{"compound": "Zn₃Cd₂MgO₆", "space_group": "No. 8", "method": "PET-OMat-S (machine-learned potential)", "Voigt–Reuss–Hill shear modulus [GPa]": 32.56, "Young's modulus (Voigt–Reuss–Hill average) [GPa]": 88.94}
{"compound": "NaLi5CdBr8", "space_group": "Immm", "method": "SevenNet-l3i5+D3(BJ) (machine-learned potential)", "Voigt–Reuss–Hill shear modulus [GPa]": 15.10, "Young's modulus (Voigt–Reuss–Hill average) [GPa]": 38.30, "ω_max(Γ) of the simulation cell [cm^-1]": 320.9, "alloy formation enthalpy from the Fm-3m parent compounds Na₆CdBr₈ and Li₆CdBr₈ [meV atom⁻¹]": 6.051}